Simulation summary

At the rev-vdW-DF2 level, PO adsorbed on Al/Co-terminated CoAl(110) shows a shortest P-Co distance (adsorbate P, surface Co) of 2.10 Å, a shortest P-Al distance (adsorbate P, surface Al) of 2.65 Å and a length of the O–P bond in the adsorbed state of 1.49 Å.